DFT results

Compound & System & Theory & Remark & Transition level above valence band of orthorhombic HfO2 (+2/+1) [eV] \\
\hline
single oxygen vacancy near the interface between (100)-oriented orthorhombic HfO2 and the amorphous SiO2 beneath it & 0.7 Å from interface 1, on the orthorhombic HfO2 side & DFT-HSE06 & one site in one model; a lower state of another sort isn't counted; this method missed its lab check & 4.44 \\